Computed values

With G0W0@r2SCAN + r2SCAN relaxation energies, we obtain for magnesium-site indium (In(Mg)) in sellaite (magnesium fluoride) (remark: the host's gap may be too narrow; not converged with the cell's size; not checked against measurements) a (+1/0) CTL above the VBM of 8.60 eV and a (0/−1) CTL above the VBM of 8.70 eV.

Calculations on an extra Mo atom in organosilicate glass (SiCOH) with CH2 as a quarter of its bridges (ensemble mean over amorphous models, lowest-energy site in each) with PBEsol on r2SCAN geometries (remark: not checked against measurements; the glass is a bond-switching model) yield a (+2/+1) CTL above the VBM of 0.92 eV.

Calculations on interstitial C in beta-Ga2O3 (C2/m) (net spin 1 μB at charge +1 and 0 μB at charge 0, in a metastable form at charge +1) with r2SCAN (remark: one charge is never the lowest (negative U); this method missed its lab check) yield a (+1/0) CTL above the VBM of 2.06 eV and a (+1/0) CTL below the CBM of 0.96 eV.

With r2SCAN, we obtain for Br on O's site in α-Al2O3 (R-3c) (net spin 1 μB at charge +2 and 0 μB at charge +1, in a metastable form at charge +1) (remark: one charge is never the lowest (negative U); this method missed its lab check) a (+2/+1) CTL above the VBM of 0.42 eV and a (+2/+1) CTL below the CBM of 6.73 eV.

With r2SCAN with HSE06 band edges, we obtain for Ir on Zr's site in ZrO2 (Pca21) (remark: spin-orbit coupling matters here, and is left out; less sure for a partly filled d or f shell; the host's gap may be too narrow) a (+2/+1) CTL above the VBM of 1.28 eV, a (+2/+1) CTL below the CBM of 4.22 eV, a (+1/0) CTL above the VBM of 1.92 eV, a (+1/0) CTL below the CBM of 3.58 eV, a (0/−1) CTL above the VBM of 2.65 eV and a (0/−1) CTL below the CBM of 2.85 eV.

With r2SCAN+rVV10, we obtain for Si_S in free-standing monolayer 1T-HfS2 (remark: such values missed their lab check) a (+2/0) CTL above the VBM of 1.13 eV, a (+2/0) CTL below the CBM of 0.49 eV and a defect level ε(+2/0) with respect to the vacuum level of -5.57 eV.

Calculations on a vacancy of Hf in HfSiO4 (I41/amd) (net spin 1 μB at charge -3 and 0 μB at charge -4) with r2SCAN (remark: one charge is never the lowest (negative U); less sure for a partly filled level; this method missed its lab check) yield a (−3/−4) CTL above the VBM of 1.31 eV and a (−3/−4) CTL below the CBM of 4.69 eV.

Calculations on an interstitial molybdenum atom (Mo(i)) in ordered Ge0.25Si0.75 (#115) (ordered alloy) with DD-RSH-CAM (remark: a lower state may be missing; less sure for a partly filled d or f shell; this method missed its lab check) yield a (+1/0) CTL above the VBM of 0.28 eV and a (+1/0) CTL below the CBM of 0.61 eV.

With r2SCAN, we obtain for the vacancy–oxygen complex (V(N)–O(N)) in wurtzite aluminum nitride (charge-state-specific ground-state geometry) (remark: not checked against measurements) a (+1/0) CTL above the VBM of 3.44 eV, a pressure coefficient of the (+1/0) transition level relative to the valence band maximum of 4 meV/GPa and a d[EC − ε(+1/0)]/dP of 38 meV/GPa.

With DD-RSH-CAM, we obtain for Cl on O's site in Dy2O3 (Ia-3) (remark: a lower state may be missing; the host's gap may be too wide; this method missed its lab check; 4f levels left out) a (+1/0) CTL above the VBM of 5.70 eV, a (+1/0) CTL below the CBM of 1.04 eV, a (0/−1) CTL above the VBM of 6.44 eV and a (0/−1) CTL below the CBM of 0.30 eV.

With DD-r2SCAN, we obtain for the oxygen–vacancy complex (O(i)–V(Si)) in diamond cubic silicon (charge-state-specific ground-state geometry) a (+1/0) CTL above the VBM of 0.03 eV, a pressure coefficient of the (+1/0) transition level relative to the valence band maximum of -59 meV/GPa and a d[EC − ε(+1/0)]/dP of 42 meV/GPa.

With rev-vdW-DF2, we obtain for H_ad–Ta_Mo complex, free-standing 2H-phase MoS2 single layer (remark: the same atoms are lower as another defect; such values missed their lab check) a (0/−1) CTL above the VBM of 1.94 eV, a (0/−1) CTL below the CBM of -0.21 eV and a defect level ε(0/-1) with respect to the vacuum level of -4.22 eV.

With dielectric-dependent range-separated hybrid r2SCAN, we obtain for the Zr_N substitutional defect in freestanding single-layer β-ZrNCl (remark: depends on the cell's size; the same atoms are lower as another defect; such values missed their lab check) a (0/−1) CTL above the VBM of 3.90 eV, a (0/−1) CTL below the CBM of -0.02 eV and a defect level ε(0/-1) with respect to the vacuum level of -4.07 eV.

With HSE06, we obtain for the vacancy–zirconium complex (V(O)–Zr(Hf)) in monoclinic hafnia (#14) (O site, CN = 3 (Hf), d_avg = 2.08 Å, M = 1 μB (q = +1), 0 μB (q = 0), metastable at q = 0) a (+1/0) CTL above the VBM of 4.11 eV and a (+1/0) CTL below the CBM of 1.61 eV.

With DD-RSH-CAM, we obtain for As on W's site in WO3 (P21/c) (remark: this method missed its lab check) a (0/−1) CTL above the VBM of 1.95 eV and a (0/−1) CTL below the CBM of 1.94 eV.

With rev-vdW-DF2, we obtain for single W vacancy in a freestanding 2H-WTe2 monolayer (remark: such values missed their lab check) a (+1/0) CTL above the VBM of 0.09 eV, a (+1/0) CTL below the CBM of 1.00 eV, a defect level ε(+1/0) with respect to the vacuum level of -4.80 eV, a (0/−1) CTL above the VBM of 0.72 eV, a (0/−1) CTL below the CBM of 0.37 eV and a defect level ε(0/-1) with respect to the vacuum level of -4.17 eV.

Calculations on tellurium-site silicon (Si(Te)) in zinc telluride (#216) with HSE06 (remark: spin-orbit coupling matters here, and is left out) yield a (0/−1) CTL above the VBM of 0.45 eV, a (0/−1) CTL below the CBM of 1.87 eV, a (−1/−2) CTL above the VBM of 1.13 eV and a (−1/−2) CTL below the CBM of 1.19 eV.

Calculations on N on O's site in amorphous InGaZnO4 of low density (4.75 g/cm³) (at an O site originally bonded to Ga at 1.81 Å, In at 2.05 Å, In at 2.21 Å) with r2SCAN (remark: a learned potential made the glass; not checked against measurements, and a related check on crystals missed; one site in one model; may include the glass's own relaxation) yield a (+1/−1) CTL above the VBM of 0.56 eV.

Calculations on Mo-site Ir in free-standing 2H-MoSe2 single layer with r2SCAN+rVV10 (remark: such values missed their lab check) yield a (+2/+1) CTL above the VBM of -0.32 eV, a (+2/+1) CTL below the CBM of 1.89 eV, a defect level ε(+2/+1) with respect to the vacuum level of -5.90 eV, a (+1/0) CTL above the VBM of 0.59 eV, a (+1/0) CTL below the CBM of 0.98 eV and a defect level ε(+1/0) with respect to the vacuum level of -4.99 eV.

Calculations on indium-site molybdenum (Mo(In)) in wurtzite indium(III) nitride with HSE06 + a hydrogenic model with r2SCAN's band mass (remark: an unsure finite-size correction; less sure for a partly filled d or f shell; this method missed its lab check) yield a (+3/+2) CTL above the VBM of 0.63 eV, a (+3/+2) CTL below the CBM of 0.05 eV, a (+2/+1) CTL above the VBM of 0.66 eV, a (+2/+1) CTL below the CBM of 0.02 eV, a (+1/0) CTL above the VBM of 0.68 eV and a (+1/0) CTL below the CBM of 0.00 eV.

With r2SCAN+rVV10 with HSE06 band edges + a hydrogenic model with r2SCAN's band mass, we obtain for Na on Ge's site in α-GeSe (Pnma) (remark: this method missed its lab check) a (0/−1) CTL above the VBM of 0.04 eV and a (0/−1) CTL below the CBM of 1.31 eV.

Calculations on a vacancy of W in free-standing monolayer WSe2 (2H) under 2% biaxial compression with r2SCAN+rVV10 + SOC (remark: such values missed their lab check) yield a (+1/0) CTL above the VBM of -0.22 eV, a (+1/0) CTL below the CBM of 1.64 eV, a defect level ε(+1/0) with respect to the vacuum level of -5.25 eV, a (0/−1) CTL above the VBM of 0.79 eV, a (0/−1) CTL below the CBM of 0.63 eV and a defect level ε(0/-1) with respect to the vacuum level of -4.23 eV.

Calculations on Ag on Ga's site in zinc-blende GaAs (F-43m) with r2SCAN with HSE06 band edges (remark: spin-orbit coupling matters here, and is left out; a charge may not be stable; less sure for a partly filled d or f shell) yield a (0/−1) CTL above the VBM of 0.36 eV and a (0/−1) CTL below the CBM of 0.99 eV. Experimentally, GaAs (F-43m) has a defect level above the valence band of 0.238 eV (single crystal, for Ag, acceptor) and a defect level above the valence band of 0.239 eV (for Ag, acceptor).

With r2SCAN+rVV10, we obtain for O adatom on free-standing monolayer WSi2N4 (remark: an unsure charge correction; such values missed their lab check) a (−1/−2) CTL above the VBM of 1.44 eV, a (−1/−2) CTL below the CBM of 0.80 eV and a defect level ε(-1/-2) with respect to the vacuum level of -3.78 eV.